{"formula": "Cs2LiFe(CN)6", "sg": "Fm-3m", "xc": "r2SCAN", "m*_DOS (electrons) [m₀]": 1.8, "300 K effective density of conduction-band states NC [cm^-3]": 6.1e+19, "separation between the lowest conduction band and the next one of the same spin [eV]": 3.60, "separation between the spin-up and spin-down conduction band minima [eV]": 3.36, "hole effective mass [m₀]": 5.6, "mdh* [m₀]": 5.4}
{"formula": "Fe10O9F11", "sg": "P1", "xc": "r2SCAN+U", "m*_DOS (electrons) [m₀]": 17, "300 K effective density of conduction-band states NC [cm^-3]": 1.7e+21, "separation between the lowest conduction band and the next one of the same spin [eV]": 0.02, "separation between the spin-up and spin-down conduction band minima [eV]": 0.05, "mdh* [m₀]": 15, "effective valence band density of states (300 K) [cm^-3]": 1.4e+21}